{"formula": "amorphous InGaZnO4 quenched at 3 K/ps", "case": "Ga atom (bonded to 4 O at 1.79 to 1.91 Å), defect-free, melt-quenched sample 2", "xc": "LAK on r²SCAN geometries", "remark": "such values missed their lab check; a learned potential made the glass; the sign means little, as η is near 1", "quadrupole interaction constant C_Q of the ⁷¹Ga nucleus [MHz]": 12.2}